K2Ag2SeTe in P4mm (+2.4% uniaxial strain along [001]) was studied in PBEsol, where its cell length a equals 4.555 Å, its unit-cell parameter c equals 7.956 Å, its mass per unit volume equals 5.036 g cm⁻³, its average nearest-neighbour interatomic distance equals 3.000 Å, its shortest center-to-vertex distance in the Ag coordination polyhedron equals 2.800 Å and its longest center-to-vertex distance in the Ag coordination polyhedron equals 2.855 Å.

Within PBE+U, K6TiCr2F18 in P321 is found to have a cell length a of 10.14 Å and a unit-cell parameter c of 5.845 Å.

Within PBEsol, a sheet of Mn4Se3Te (-0.75% uniaxial strain along a shortest lattice vector) is found to have a cell length a of 3.604 Å, a b lattice parameter of 7.044 Å, an average nearest-neighbour interatomic distance of 2.367 Å, a height difference Δz between the highest and lowest atoms of 3.328 Å, a shortest center-to-vertex distance in the Se coordination polyhedron of 2.338 Å and a longest center-to-vertex distance in the Se coordination polyhedron of 2.362 Å.

Within r2SCAN, Zr2Ir in I4/mcm, tetragonal (+0.5% isotropic strain within the (001) plane) is found to have a cell length a of 6.536 Å, a unit-cell parameter c of 5.765 Å, a mass per unit volume of 10.10 g cm⁻³, an average nearest-neighbour interatomic distance of 2.813 Å, a shortest center-to-vertex distance in the Zr coordination polyhedron of 2.813 Å and a longest center-to-vertex distance in the Zr coordination polyhedron of 3.671 Å. In the lab, unstrained Zr2Ir (I4/mcm) shows a = 6.512, c = 5.673 Å.